Computed values

## tetragonal STO, -3% (001) biaxial strain, out-of-plane dimension fixed
rigid-ion Morse (force field) results
remark: doubtful
frequency of the lowest Γ-point optical mode (negative values denote imaginary frequencies): 191.6 cm-1